Within PBEsol, monoclinic AlGa₃O₆ (Cm) (+1.5% uniaxial strain parallel to [001]) is found to have a harmonic mean of the directional hole effective masses of 3.422 m₀.
Within PBE+D3, tetragonal HgMgBr₄ (P-4m2) is found to have a harmonic mean of the directional hole effective masses of 1.201 m₀.
Within PBEsol, KLiTa2O6 (C2) (+2% biaxial strain in the (010) plane, other dimensions held) (remark: doubtful) is found to have a harmonic mean of the directional hole effective masses of 1.711 m₀.
Within PBE+D3(BJ), Ga4TeSe2S (P3m1) is found to have a harmonic mean of the directional hole effective masses of 0.272 m₀, a G_H of 20.00 GPa, a polycrystalline Young's modulus (Hill) of 49.32 GPa, an elastic tensor component C11 of 89.71 GPa and an elastic tensor component C12 of 23.06 GPa.
Within LDA, hexagonal MoWSe₂Te₂ (P-6m2) is found to have a harmonic mean of the directional hole effective masses of 0.589 m₀.
Within GLLB-SC, SnPb3Br8 (P-6m2) is found to have a harmonic mean of the directional hole effective masses of 2.079 m₀.
Cd3ZnSe4 (P3m1) (+4.5% shear strain between [11-20] and [1-100]) was studied in WC, where its harmonic mean of the directional hole effective masses equals 0.190 m₀, its E(ε) − E(0) equals 2.341 meV per atom and its shear component of the stress tensor equals 0.628 GPa.
Within LDA, monoclinic AlAgSSe (Cc) is found to have a harmonic mean of the directional hole effective masses of 0.444 m₀.
orthorhombic tridymite (SiO2) (C2221) was studied in LDA (remark: doubtful), where its harmonic mean of the directional hole effective masses equals 2.250 m₀.
Within PBEsol, Mg4TeO7 (F-43m) (remark: doubtful) is found to have a harmonic mean of the directional hole effective masses of 2.128 m₀.
Within AM05, spinel In₂CdO₄ (Fd-3m) (under biaxial strain of +2.4% in the (001) plane) (remark: doubtful) is found to have a harmonic mean of the directional hole effective masses of 3.008 m₀.
LiInSe2 (Pna21) (-3% biaxial strain in the (010) plane) was studied in r2SCAN+rVV10, where its harmonic mean of the directional hole effective masses equals 0.521 m₀, its E(ε) − E(0) equals 8.126 meV per atom and its mean in-plane stress σ_∥ (positive = tensile) equals -1.550 GPa.
Within LDA, α-BeCl2 (Ibam) (+1.5% uniaxial strain along [001]) is found to have a harmonic mean of the directional hole effective masses of 2.832 m₀.
Within PBEsol, tetragonal TiHfSr₂O₆ (P4/mmm) (at a pressure of 5 GPa) (remark: doubtful) is found to have a harmonic mean of the directional hole effective masses of 1.241 m₀.
Within PBE, tetragonal Al₂ZnSe₄ (I-42m) (remark: doubtful) is found to have a harmonic mean of the directional hole effective masses of 0.415 m₀.
Within PBE, trigonal Ti₂HfSi₃C₆ (P31m) is found to have a harmonic mean of the directional hole effective masses of 1.077 m₀.
tetragonal HfSiO₄ (I4₁md) was studied in r2SCAN, where its harmonic mean of the directional hole effective masses equals 1.793 m₀.
Within PBE, monoclinic AlGa₂ScO₆ (Cm) is found to have a harmonic mean of the directional hole effective masses of 2.625 m₀.
Al2YN3 (Immm) was studied in PBE, where its harmonic mean of the directional hole effective masses equals 0.403 m₀.
trigonal Bi₃ScO₆ (P-3m1) was studied in AM05, where its harmonic mean of the directional hole effective masses equals 1.629 m₀.
Within LDA, trigonal Mo₄Se₅Te₃ (P3m1) is found to have a harmonic mean of the directional hole effective masses of 1.159 m₀.
Within LDA, monoclinic PbSnSSe (Pm) (-1.5% uniaxial strain parallel to [010]) (remark: doubtful: the k-points may have missed a band edge, or a crossing of bands) is found to have a harmonic mean of the directional hole effective masses of 0.339 m₀.
Zr3Ge3N8 (C2) (+0.5% biaxial strain in the (100) plane) was studied in PBEsol, where its harmonic mean of the directional hole effective masses equals 0.932 m₀, its E(ε) − E(0) equals 0.267 meV per atom and its mean in-plane stress σ_∥ (positive = tensile) equals 0.768 GPa.
cubic Al₃InAs₄ (P-43m) (+2.25% strain along [001], no Poisson relaxation) was studied in PBE, where its harmonic mean of the directional hole effective masses equals 0.170 m₀, its E(ε) − E(0) equals 3.580 meV per atom and its uniaxial stress (tension positive) equals 2.073 GPa.